PdBaS2 in Cmcm; strained cells' stresses (r2SCAN+rVV10); longitudinal modulus, as AMSET was given it: 78 GPa